DFT results

CoNiCuGe2 (Pmma) by r2SCAN => mean net atomic charge of Co from Bader analysis -0.09 e, mean net atomic charge of Ni from Bader analysis -0.15 e, mean net atomic charge of Cu from Bader analysis 0.03 e, mean net atomic charge of Ge from Bader analysis 0.10 e
ScV4Mn5 (P4/mmm) by r2SCAN => mean net atomic charge of Sc from Bader analysis 1.25 e, mean net atomic charge of V from Bader analysis 0.52 e, mean net atomic charge of Mn from Bader analysis -0.67 e
FrMgFeF6 (Imma) by r2SCAN+U => mean net atomic charge of Fr from Bader analysis 0.96 e, mean net atomic charge of Mg from Bader analysis 1.80 e, mean net atomic charge of Fe from Bader analysis 2.15 e, mean net atomic charge of F from Bader analysis -0.82 e
VFe2Al5 (I4/mmm) by r2SCAN => mean net atomic charge of V from Bader analysis -0.06 e, mean net atomic charge of Fe from Bader analysis -1.16 e, mean net atomic charge of Al from Bader analysis 0.48 e
Ho3Os (Pnma) by r2SCAN => mean net atomic charge of Ho from Bader analysis 0.97 e, mean net atomic charge of Os from Bader analysis -2.90 e
BaSrMgTe3 (Pnma) by r2SCAN+rVV10 => mean net atomic charge of Ba from Bader analysis 1.41 e, mean net atomic charge of Sr from Bader analysis 1.51 e, mean net atomic charge of Mg from Bader analysis 1.60 e, mean net atomic charge of Te from Bader analysis -1.51 e
MnPt5 (C2/m) by r2SCAN => mean net atomic charge of Mn from Bader analysis 1.12 e, mean net atomic charge of Pt from Bader analysis -0.22 e
LaHfZn17 (R3m) by r2SCAN => mean net atomic charge of La from Bader analysis 1.35 e, mean net atomic charge of Hf from Bader analysis 1.46 e, mean net atomic charge of Zn from Bader analysis -0.16 e
C7H8N4S (P21) by r2SCAN+rVV10 => mean net atomic charge of C from Bader analysis 0.47 e, mean net atomic charge of H from Bader analysis 0.12 e, mean net atomic charge of N from Bader analysis -1.06 e, mean net atomic charge of S from Bader analysis 0.00 e
Cs2La2CeO6 (C2/m) by r2SCAN => mean net atomic charge of Cs from Bader analysis 0.83 e, mean net atomic charge of La from Bader analysis 2.08 e, mean net atomic charge of Ce from Bader analysis 2.28 e, mean net atomic charge of O from Bader analysis -1.35 e
Tl2MnTe3O12 (R-3m) by r2SCAN => mean net atomic charge of Tl from Bader analysis 0.88 e, mean net atomic charge of Mn from Bader analysis 2.07 e, mean net atomic charge of Te from Bader analysis 3.49 e, mean net atomic charge of O from Bader analysis -1.19 e
LiBaGdS3 (Cmcm) by r2SCAN => mean net atomic charge of Li from Bader analysis 0.87 e, mean net atomic charge of Ba from Bader analysis 1.51 e, mean net atomic charge of Gd from Bader analysis 1.92 e, mean net atomic charge of S from Bader analysis -1.43 e
TaOBrCl2 (C2/m) by r2SCAN+rVV10 => mean net atomic charge of Ta from Bader analysis 2.71 e, mean net atomic charge of O from Bader analysis -1.17 e, mean net atomic charge of Br from Bader analysis -0.43 e, mean net atomic charge of Cl from Bader analysis -0.56 e
PbMgNpO6 (P-31c) by r2SCAN => mean net atomic charge of Pb from Bader analysis 2.21 e, mean net atomic charge of Mg from Bader analysis 1.76 e, mean net atomic charge of Np from Bader analysis 2.81 e, mean net atomic charge of O from Bader analysis -1.13 e
Ba16Pt3Ag5 (Cm) by r2SCAN => mean net atomic charge of Ba from Bader analysis 0.84 e, mean net atomic charge of Pt from Bader analysis -1.91 e, mean net atomic charge of Ag from Bader analysis -1.55 e
CaY2S4 (Cmcm) by r2SCAN => mean net atomic charge of Ca from Bader analysis 1.56 e, mean net atomic charge of Y from Bader analysis 2.04 e, mean net atomic charge of S from Bader analysis -1.41 e
EuCuCmTe3 (Cmcm) by r2SCAN+rVV10 => mean net atomic charge of Eu from Bader analysis 1.42 e, mean net atomic charge of Cu from Bader analysis 0.14 e, ⟨q_Bader⟩(Cm) 1.60 e, mean net atomic charge of Te from Bader analysis -1.05 e
AuZn (I41/amd) by r2SCAN => mean net atomic charge of Au from Bader analysis -0.56 e, mean net atomic charge of Zn from Bader analysis 0.56 e
LaAg3 (Pmmn) by r2SCAN => mean net atomic charge of La from Bader analysis 1.52 e, mean net atomic charge of Ag from Bader analysis -0.51 e
Cs2PtBr3Cl (Amm2) by r2SCAN+rVV10 => mean net atomic charge of Cs from Bader analysis 0.85 e, mean net atomic charge of Pt from Bader analysis 0.37 e, mean net atomic charge of Br from Bader analysis -0.49 e, mean net atomic charge of Cl from Bader analysis -0.59 e
superhydrous phase B (Mg10Si3O14(OH)4) (Pnnm) by r2SCAN => mean net atomic charge of Mg from Bader analysis 1.75 e, mean net atomic charge of H from Bader analysis 0.58 e, mean net atomic charge of Si from Bader analysis 3.30 e, mean net atomic charge of O from Bader analysis -1.65 e
SrY2F8 (C2) by r2SCAN => mean net atomic charge of Sr from Bader analysis 1.75 e, mean net atomic charge of Y from Bader analysis 2.41 e, mean net atomic charge of F from Bader analysis -0.82 e
Ca2NiPt3Sb4 (P-4m2) by r2SCAN => mean net atomic charge of Ca from Bader analysis 1.47 e, mean net atomic charge of Ni from Bader analysis -0.20 e, mean net atomic charge of Pt from Bader analysis -1.19 e, mean net atomic charge of Sb from Bader analysis 0.21 e
ScVGe (P4/nmm) by r2SCAN => mean net atomic charge of Sc from Bader analysis 1.48 e, mean net atomic charge of V from Bader analysis 0.50 e, mean net atomic charge of Ge from Bader analysis -1.97 e